When monoclinic Ge8 Si3 Sn3 (Cm) is calculated with PBE, the energy of formation is 0.07 eV/atom.
We ran PBE on tetragonal Al1 Na1 Te2 (I4/mcm) (uniaxial [100] strain of +1.5%) and found that its volume is 30.0 Å³/atom.